Simulation summary

Q: What does PET-OMat-S (machine-learned potential) give for CuCdMgO<sub>3</sub> (Cmcm)?
A: The lowest ω<sub>opt</sub>(Γ) (< 0 if imaginary) is 41.74 cm^-1.

Task: estimate the PBE+D3(BJ) result for GaInS<sub>2</sub> (P-6m2) (ε_[0001] = -1.5%, uniaxial) (remark: doubtful).
Answer: direction-averaged optical dielectric constant 7.002 and zero-frequency electronic refractive index (directional average) 2.646

Q: What does PBEsol give for tetragonal ruthenium sesquisilicide ((001) biaxial strain, ε<sub>∥</sub> = +1.5%, ε<sub>⊥</sub> = 0) (remark: doubtful)?
A: The ΔE vs. the undeformed cell is 9.372 meV per atom.

Q: What does GFN1-xTB (tight binding) give for AlB5N6 (P3m1) (-1% uniaxial strain along [1-100])?
A: The ΔE vs. the undeformed cell is 1.328 meV per atom and the axial stress under uniaxial loading (tensile positive) is -6.340 GPa.